Simulation summary

## BaErCuSe₃ (space group Cmcm)
r²SCAN+rVV10 results
V/N: 25.0 Å³ per atom

## GdYCu₂O₂Se₂ (space group P4mm)
r²SCAN results
V/N: 16.5 Å³ per atom

## SrZrBi₂ (space group R-3m)
HSE06 results
calculated band gap: 0.00 eV

## FeRh₂Se₄ (space group C2/m)
HSE06 results
me*: 0.39 m_0

## Pd4BBi (space group C2/c)
r²SCAN results
unscreened intraband plasma energy: 4.36 eV
smallest principal Drude plasma energy ħω_p: 3.85 eV
plasmonic quality factor −ε1/ε2 at 633 nm: 0.31
solar absorptance of an opaque sample: 37 %
daylight transmission at 10 nm thickness: 27 %
hyperbolic bandwidth: 0.00 eV

## LaAu2As2 (space group Cmcm)
r²SCAN results
lanthanum 5d density of states at the Fermi energy per eV per lanthanum atom: 0.28
lanthanum 4f density of states at the Fermi energy per eV per lanthanum atom: 0.079
gold 5d density of states at the Fermi energy per eV per gold atom: 0.12
arsenic 4s density of states at the Fermi energy per eV per arsenic atom: 0.025
arsenic 4p density of states at the Fermi energy per eV per arsenic atom: 0.37

## Zr₂Ta₄Zn₃C₃ (space group C2/c)
r²SCAN results
ρ × λ (worst axis): 30.3 ×10⁻¹⁶ Ω m²

## Ca₅LaMg₄ (space group P4/mmm)
r²SCAN results
density of states at the Fermi level: 0.84 per eV per atom

## SrNi(CN)₄·5H₂O (space group C2/m)
r²SCAN + SOC results
r2SCAN band gap with spin-orbit coupling: 2.14 eV

## Li₂NpGeSe₄ (space group P2/m)
r²SCAN results
electron effective mass for density of states calculations: 11 m_0
Nc at 300 K: 8.5e+20 cm^-3
separation between the lowest conduction band and the next one of the same spin: 0.00 eV
valence-band hole effective mass: 0.62 m_0
m*_DOS,h: 1.8 m_0
hole effective density of states (Nv) at 300 K: 6e+19 cm^-3

## Ti₁₅Si₉C (space group P6₃mc)
r²SCAN results
average volume of titanium atoms by Bader partitioning: 10.9 Å^3
average volume of silicon atoms by Bader partitioning: 21.3 Å^3
average volume of carbon atoms by Bader partitioning: 13.3 Å^3

## V₃Mo (space group Fm-3m)
r²SCAN results
optical absorption per unit volume of a small spherical particle in water between 400 and 700 nm: 10 μm²/μm³
optical absorption per unit volume of a small spherical particle in water between 700 and 1350 nm: 4.6 μm²/μm³